Computed values

r2SCAN meta-GGA run on Pt7Pd2Ca2Sr in R-3m (remark: metallic, and in good metals electrons carry most of the heat) finished: B/G = 2.38, longitudinal wave velocity = 4.28 km/s, S-wave velocity VS = 2.22 km/s, Debye sound velocity vD = 2.48 km/s, characteristic Debye temperature Θ = 279 K, minimum lattice thermal conductivity κ_min = 0.69 W/m-K
r2SCAN meta-GGA run on Al2CuRh2FeTi2 in P-4m2 finished: Ti–Fe nearest-neighbor distance = 2.57 Å, Ti–Rh nearest-neighbor distance = 2.57 Å, Fe–Al nearest-neighbor distance = 2.60 Å, Rh–Al nearest-neighbor distance = 2.60 Å, Cu–Al nearest-neighbor distance = 2.61 Å
r2SCAN meta-GGA run on CoCeGe in P4/nmm finished: DOS(EF) = 1.23 per eV per atom
r2SCAN meta-GGA run on YRhGa4Al in P4/mmm finished: lightness in the CIE L*a*b* color space = 80, color coordinate a* = -3, color parameter b* = 6, CIELAB chroma C* = 7
r2SCAN meta-GGA run on GaPd4MgSc2 in P4/mmm finished: ε2^inter(3 eV) = 8.6, ε2^inter(5 eV) = 9.2
r2SCAN meta-GGA run on BiInSc4N2 in P-6m2 finished: Sc–N nearest-neighbor distance = 2.23 Å, Sc–Bi nearest-neighbor distance = 3.11 Å, Sc–In nearest-neighbor distance = 3.14 Å
r2SCAN meta-GGA run on Al3CuIrRhHf3 in P-6 finished: lightness in the CIE L*a*b* color space = 79, color coordinate a* = 2, color parameter b* = 1, CIELAB chroma C* = 2
r2SCAN meta-GGA run on Al2GaIr2NiZr3 in Amm2 finished: unscreened Drude plasma energy = 3.63 eV, minimum unscreened ħω_p over polarizations = 1.71 eV, energy of the lowest plasmon mode = 16.82 eV, solar absorptance αs (opaque) = 43 %, daylight transmittance of a 10 nm film = 17 %, width of the photon-energy range with hyperbolic dispersion = 0.00 eV
r2SCAN meta-GGA run on W12SiB6 in Im-3 finished: unscreened Drude plasma energy = 2.66 eV, solar absorptance αs (opaque) = 42 %, daylight transmittance of a 10 nm film = 18 %, mean imaginary dielectric constant ε₂ due to interband transitions at wavelengths of 800 to 2500 nm = 49
r2SCAN meta-GGA run on Al3Ag4Mg in C2/m finished: formation energy per atom = -0.06 eV/atom
r2SCAN meta-GGA run on Pd14Te in P-1 finished: Fermi-level DOS projected onto Pd 4d orbitals (per eV per Pd atom) = 1.13, Fermi-level DOS projected onto Te 5s orbitals (per eV per Te atom) = 0.084, Fermi-level DOS projected onto Te 5p orbitals (per eV per Te atom) = 0.42
r2SCAN meta-GGA run on RuMg2Y3 in Cmmm finished: DOS(EF) = 0.50 per eV per atom
r²SCAN+rVV10 run on C14H16F2O2 in P-1 finished: volume per atom = 8.6 Å^3/atom
r2SCAN meta-GGA run on IrRu4V5 in P4/mmm finished: reflectance at 450 nm = 63 %, reflectance at 550 nm = 61 %, reflectance at 633 nm = 60 %, reflectance at 650 nm = 60 %
r²SCAN+rVV10 run on ThCe3K3Se8 in R-3m finished: VBM offset between the two spin channels = 0.03 eV, opposite-spin conduction band edge above the CBM = 0.04 eV
HSE06 hybrid DFT run on TlSnBr3 in R3c finished: theoretical electronic band gap = 3.37 eV
r2SCAN meta-GGA run on Y3Rh3In2Sn in Amm2 finished: reflectance at 450 nm = 52 %, reflectance at 550 nm = 48 %, reflectance at 633 nm = 43 %, reflectance at 650 nm = 44 %
r2SCAN meta-GGA run on In2Ag in Cmmm finished: reflectance at 450 nm = 82 %, reflectance at 550 nm = 83 %, reflectance at 633 nm = 82 %, reflectance at 650 nm = 81 %
r²SCAN+rVV10 run on DyAg(C2O4)(SO4)·H2O in C2/m finished: H–O nearest-neighbor distance = 0.97 Å, C–O nearest-neighbor distance = 1.25 Å, S–O nearest-neighbor distance = 1.46 Å, Ag–O nearest-neighbor distance = 2.24 Å, Dy–O nearest-neighbor distance = 2.27 Å
r2SCAN meta-GGA run on Eu5B3O9Cl in C2221 finished: B/G = 3.11, longitudinal wave velocity = 4.37 km/s, S-wave velocity VS = 2.07 km/s, Debye sound velocity vD = 2.33 km/s, characteristic Debye temperature Θ = 285 K, minimum lattice thermal conductivity κ_min = 0.80 W/m-K
r²SCAN+U run on VCrO3 in R3c finished: B/G = 2.16, longitudinal wave velocity = 8.55 km/s, S-wave velocity VS = 4.57 km/s, Debye sound velocity vD = 5.11 km/s, characteristic Debye temperature Θ = 707 K, minimum lattice thermal conductivity κ_min = 2.1 W/m-K
r2SCAN meta-GGA run on MoW2Ta8 in C2/m finished: elastic modulus c46 = -11.1 GPa
r²SCAN+rVV10 run on strontium nitride bromide in P63/mmc finished: absolute value of eQV_zz/h at the nitrogen nucleus = 0.562 MHz, N NQR frequency ν_NQR (highest line) = 0.421 MHz, electric field gradient Vzz at Br = 6.88 ×10²¹ V/m², asymmetry parameter of the electric field gradient at Br = 0.00, absolute value of eQV_zz/h at the bromine nucleus = 51.4 MHz, Br NQR frequency ν_NQR (highest line) = 25.7 MHz
r²SCAN+U run on V4O7F5 in P1 finished: mean V Bader volume = 6.6 Å³, mean O Bader volume = 14.3 Å³, mean F Bader volume = 13.3 Å³